Compound  Space group  Case  measured  Method  Remark  Result
cubic Co6RhPt  Fm-3m  -  -  r2SCAN  -  formation energy 0.0 eV per atom
monoclinic FeAuSi2  P2/c  -  -  r2SCAN  -  volume 14 Å³ per atom
monoclinic OsSe6  C2/c  -  -  r2SCAN+rVV10  -  net magnetic moment 0.0 μB per atom
Co2NiPt  Cmcm  -  -  r2SCAN  -  shear modulus 82 GPa; Young's modulus 221 GPa
triclinic CoSiTe4  P1  -  -  r2SCAN+rVV10  the magnetic order is undecided  largest atomic moment 0.61 μB; magnetisation 0.01 T; size of the spin polarisation at Fermi level 11 %; lead of parallel spins over the best other order 0.0 meV per magnetic atom
orthorhombic HfSn3O5  Pcca  -  -  r2SCAN+rVV10  -  density 7.52 g/cm³; energy above competing phases 72 meV/atom; cohesive energy 5.67 eV/atom
orthorhombic KAl23O34  Amm2  -  -  HSE06  -  volume 10 Å³ per atom
trigonal V4MnNiIrSn  P-3m1  -  -  r2SCAN  -  density 9.24 g/cm³; energy above competing phases 53 meV/atom; cohesive energy 4.96 eV/atom; states at Fermi level 0.39 per eV per atom
cubic Ti2Co3CuAl2  Pn-3m  -  -  r2SCAN  -  formation energy -0.5 eV per atom
tetragonal AcPtPO  P4/nmm  spin-restricted  -  r2SCAN+rVV10  -  volume 19 Å³ per atom
hexagonal La3Co14Ir  P-62m  -  -  r2SCAN  -  volume 15 Å³ per atom
monoclinic Al(AsF6)F2  C2/m  -  -  r2SCAN  -  formation energy -2.9 eV per atom
(201)-oriented monoclinic Li2RuNbO6 surface  Pc  -  -  r2SCAN  may be polar  surface energy 1.3 J/m²
orthorhombic Ba2CoAs2  Ibam  -  -  r2SCAN  -  formation energy -0.9 eV per atom
hexagonal Zn3WO5  P-62m  -  -  r2SCAN  -  calculated band gap 0.0 eV
monoclinic GaNbTe3  C2  -  -  r2SCAN+rVV10  -  formation energy -0.5 eV per atom
LuYMn4  I-4m2  -  -  PBEsol  -  shear modulus 48 GPa; Young's modulus 124 GPa
Zr8CoPd6Au2Pb8  P-42m  double counting: fixed, bands: r2scan, kelvin: 600  -  r2SCAN+DMFT at 600 K with a fixed double counting, paramagnetic  -  paramagnet's gap by DMFT 0.0 eV; mass enhancement by DMFT 1.48; electronic heat capacity coefficient γ by DMFT, per formula unit 27.6 mJ/(mol K²); paramagnet's largest lasting local moment along one axis by DMFT 0.73 μB; largest instantaneous local moment along one axis by DMFT 1.44 μB
orthorhombic BiNi3O6  Pbcm  -  -  r2SCAN+U+rVV10  -  volume 10 Å³ per atom
tetragonal Ta3Be16C10  P4/mmm  -  -  r2SCAN  -  volume 8 Å³ per atom
Ba3Bi2O7  I4/mmm  -  -  r2SCAN  -  bulk modulus 104 GPa
tetragonal ZnSiP2  P-4m2  -  ZnSiP2 (chalcopyrite, I-42d): band gap 2.07 eV (298 K, pseudodirect, possibly indirect)  HSE06  -  calculated band gap 1.5 eV
Ti5Co2AlC5  P4/mmm  double counting: fixed, bands: pbesol, kelvin: 600  -  PBEsol+DMFT at 600 K with a fixed double counting  -  magnetic ions' share of the states at the poorer edge of the gap by DMFT, taken as 0 if there is no gap or a wide band sets it 0.00 %
HfNi2N  Cmcm  -  -  r2SCAN  the magnetic order is undecided  largest atomic moment 0.47 μB; magnetisation 0.25 T; size of the spin polarisation at Fermi level 27 %; lead of parallel spins over the best other order 2 meV per magnetic atom